| formula | symmetry | system | theory | remark | result |
|---|---|---|---|---|---|
| a-HfO2 slab with 6.7 surface OH per nm² | - | reaction O-H* + MoO2Cl2 → O-MoO2Cl* + HCl at a full inhibitor layer of (dimethylamino)trimethylsilane (bound by SiMe3(NMe2) + H* → SiC3H9* + C2H7N; 2.5 per nm²), cell footprint 1.19 nm² | HSE06-D3(BJ)//r²SCAN+rVV10 | not checked against measurements; an unconfirmed saddle; one patch of a glass that a learned potential made | ETS relative to the separated reactants -0.58 eV; barrier height measured from the adsorbed state 0.85 eV; ΔETS, inhibited minus uninhibited surface, each at its best site 0.57 eV |
| SiH4* → SiH3* + H* on O-precovered, Si-terminated tetragonal MoSi2(112) (12.1 O/nm²) | - | 1.24 nm² of surface per periodic cell | rev-vdW-DF2 | not checked against measurements; the surface itself rearranges; the layer has a lower arrangement that the search missed; may include a further rebuilding of the surface | ΔE of reaction with adsorbates at infinite separation -0.14 eV |
| CuAl2 | I4/mcm | free-standing (110) slab, 0.57 nm thick,, atomic layers: 5, termination: Al on both faces, as-cut spacing to next Al layer: 1.35 Å, adsorbate: ordered F on top face, coverage: 4.9 atoms/nm², temperature: 300 K, transport direction: [001] | PBEsol on rescaled r²SCAN geometries | not checked against measurements | ballistic electrical conductance per unit transverse length 4.45 G₀/nm; Sharvin conductance per unit area 0.608 ×10¹⁵ S/m²; Sharvin conductance per unit area relative to the bulk value 0.532; conductivity relative to bulk at the same constant relaxation time 0.266; ballistic conductance normalized to the clean-film value in the same crystallographic direction 0.646 |
| neutral Si atom interacting with a neutral Tl atom in vacuum | - | for the lowest-energy unrestricted determinant found | scalar-relativistic r²SCAN | - | 2M_S at R = 2 Å 3; 2M_S at R = 2.2 Å 3; 2M_S at R = 2.4 Å 3 |
| pyridine adsorbed on bare CoSi2(111), ending in a Si-Co-Si trilayer | - | intact molecule, surface coverage 0.91 nm^-2 | rev-vdW-DF2 | not checked against measurements | electronic adsorption energy ΔE_ads, exothermic negative -1.23 eV |
| Ga- and Nb-codoped o-ZrO2 (Pca2₁), Ga at 6.25% and Nb at 6.25% of the cation sublattice | - | no applied stress, one SQS realization with cell contents Zr28Ga2Nb2O64 | r2SCAN meta-GGA | not checked against measurements | a-axis lattice parameter 5.296 angstrom; unit-cell edge b 5.042 angstrom; lattice parameter c 5.077 angstrom |
| α-quartz SiO2 | - | arsenic–germanium defect pair (As_Si–Ge_Si), charge -1, atom: Ge with 4 O at 1.72 to 1.75 Å, part of the defect | HSE06 ΔSCF on r²SCAN geometries | such values missed their lab check | Ge 2p XPS chemical shift vs. Ge on the Si site (q = 0) -1.15 eV |
| gas-phase reaction OsCp2 → OsCp + Cp | - | - | a collision-limit estimate on ωB97M(2)//PBE0-D3(BJ) | not checked against measurements | log10 k∞ (s⁻¹), upper bound, 200 °C -52.7; log10 k∞ (s⁻¹), upper bound, 300 °C -39.6; log10 k∞ (s⁻¹), upper bound, 400 °C -30.5 |
| Nb–N bond cleavage in NbO(OH)2-NHNbO(OH)2 (a cluster model of an oxidized niobium nitride surface) by HF in aqueous solution | - | plus 3 explicit H2O, etchant conc. 1 M, route beginning with attachment of the incoming group to the metal | ωB97M-V/SMD//B3LYP-D4 | this method missed its lab check; the vibrations don't confirm a saddle; includes the metal's uptake of water; the metal may hold too few waters; forms with a further bridge, which can be much lower, were left out | electronic energy of the first transition state (Nb–F bond formation with hydrogen transfer) with respect to the isolated reactants -118.2 kJ mol⁻¹ |
| the reaction NH2N* → NHN* + H* on Ir(111) | - | - | RPBE//rev-vdW-DF2 | not checked against measurements | ΔE of reaction with adsorbates at infinite separation -0.01 eV |
| gas-phase dissociative ionization e⁻ + Si(iPr)Cl2 → SiCl2⁺ + iPr + 2 e⁻ | - | - | B2GP-PLYP-D3(BJ)//ωB97X-D3(BJ) | not checked against measurements | thermochemical threshold at 0 K 11.28 eV |
| gaseous Al(CH2CHCH2)(CH3)2 | - | partial pressure 10 Pa in 100 Pa of N2 | unimolecular rate theory on ωB97M-V//PBE0-D3(BJ) | this method missed its lab check on main-group rates | log10 of the upper limit to the total single-step unimolecular decomposition rate in s⁻¹ at 100 °C -13.2; log10 of the upper limit to the total single-step unimolecular decomposition rate in s⁻¹ at 200 °C -7.6; log10 of the upper limit to the total single-step unimolecular decomposition rate in s⁻¹ at 300 °C -4.0; log10 of the upper limit to the total single-step unimolecular decomposition rate in s⁻¹ at 400 °C -1.4; temperature at which the upper bound on the total single-step unimolecular decomposition rate constant reaches 0.01 s⁻¹ 375 °C |
| wurtzite ZnO | P6_3mc | fluorine–magnesium defect pair (F_O–Mg_Zn), q = +1 | r2SCAN meta-GGA | such values missed their lab check, which had only other elements | Zn 2p binding-energy shift from the defect-free crystal in the initial-state approximation (average of 2 atoms 2.7 Å from the defect center) 1.02 eV; Zn 2p binding energy shift relative to defect-free bulk in the initial-state approximation (single atom 2.8 Å from the defect centre) 1.01 eV; Zn 2p binding energy shift relative to defect-free bulk in the initial-state approximation (single atom 3.4 Å from the defect centre) 0.35 eV; Zn 2p binding-energy shift from the defect-free crystal in the initial-state approximation (average of 2 atoms 3.8 Å from the defect center) 0.32 eV; Zn 2p binding-energy shift from the defect-free crystal in the initial-state approximation (average of 2 atoms 4.0 Å from the defect center) 0.32 eV |
| neutral Ar atom interacting with a neutral Rh atom in vacuum | - | for the lowest-energy unrestricted determinant found | scalar-relativistic LDA | unlike r2SCAN's | 2M_S at R = 0.25 Å 1; 2M_S at R = 2.6 Å 1; 2M_S at R = 2.8 Å 1; 2M_S at R = 3 Å 1 |
| an interstitial O2 molecule in amorphous In-Ga oxide (In:Ga = 2:1) | - | at a site beside a void where it rests at charge 0 as a triplet O2 molecule, with O bonded to no metal, and O bonded to In at 2.62 Å | DD-PBE0 | a learned potential made the glass; not checked against measurements, and a related check on crystals missed; one site in one model | (0/-2) level's depth below the conduction band minimum 1.12 eV; (0/-1) level's depth below the conduction band minimum 1.06 eV; (-1/-2) level's depth below the conduction band minimum 1.18 eV |
| NiAl | Pm-3m | free-standing (110) slab, 3.04 nm thick,, 15 layers of atoms, upper face decorated with ordered nitrogen adatoms at an areal density of 8.6 nm⁻² | PBEsol on rescaled r²SCAN geometries | - | Fermi-level DOS normalized per conductor atom 0.410 states/(eV atom) |
| the reaction Ir(acac)* → Ir(CH3C(O)CHC(CH2)O)* + H* on Si-terminated IrSi(011) (axes b < a < c) | - | acac: acetylacetonate | optB88-vdW//rev-vdW-DF2 | the same calculation in rev-vdW-DF2 missed its lab check | intrinsic activation energy of the surface step, from the adsorbed reactant 0.72 eV |
| *MoOI3 → *MoOI2 + *I on Mo3Si(110) (Si-terminated) | - | - | r²SCAN+rVV10//rev-vdW-DF2 | the same calculation in rev-vdW-DF2 missed its lab check | intrinsic activation energy of the surface step, from the adsorbed reactant 0.29 eV |
| gaseous Ir(O2CH)3 | - | name: tris(formato)iridium | ωB97X-D3(BJ) | - | zero-point energy correction 2.050 eV |
| interstitial H in amorphous In-Ga-Zn oxide (In:Ga:Zn = 4:1:1) | - | - | HSE06 hybrid DFT | a learned potential made the glass; not checked against measurements; some of its traps are shallow in r2SCAN, and may ionise in a larger cell | site-to-site standard deviation of the energy difference between the OH configuration with two adjacent trapped electrons and the hydride configuration (q = -1) 0.43 eV |
| H interstitial in amorphous In-Zn-O (In:Zn = 1:2) | - | +1 charge state, OH with O bonded to In×2 (2.09/2.17 Å), d(H···O) = 1.8 Å to the next O | r2SCAN meta-GGA | a learned potential made the glass; this method's wavenumbers just missed their lab check | harmonic O-H stretching frequency 3395 1/cm; O–H bond length 0.980 angstrom; net Bader charge of H 0.61 e |
| polar orthorhombic (Pca21) HfO2 with Sc on 6.25% of the cation sites and Ta on 6.25% of the cation sites | - | stress-free, one quasi-random Hf28Sc2Ta2O64 cell, single domain, axis 1 the long one and 3 along the polarization as counted from fluorite | r²SCAN+rVV10 | not checked against measurements | stiffness tensor element c11 402 GPa; stiffness tensor element c22 414 GPa; stiffness tensor element c33 404 GPa; stiffness tensor element c23 133 GPa; stiffness tensor element c13 116 GPa; stiffness tensor element c12 154 GPa |
| gaseous ZrCpH2⁻ | - | triplet, anion of: (cyclopentadienyl)dihydridozirconium | ωB97X-D3(BJ) | - | zero-point energy correction 2.484 eV |
| bare Ru(0001) | - | reaction Ru(dmbd)(CO)3 → Ru(dmbd)(CO)2* + CO* (Ru(dmbd)(CO)3 = tricarbonyl(2,3-dimethylbutadiene)ruthenium) at a full inhibitor layer of acetylacetone (enol) (bound by Hacac → C5H7O2* + ½ H2; 2.5 per nm²), less one molecule per cell,, 1.57 nm² cell, gas at 10 Pa | transition-state theory on r²SCAN+rVV10 | not checked against measurements; a higher saddle may lie on the way; an upper limit; the rate leaves out the wait in a deeper state, so may be far too fast; with estimated vibrations | log10 of the reaction probability at 250 °C 0.0 |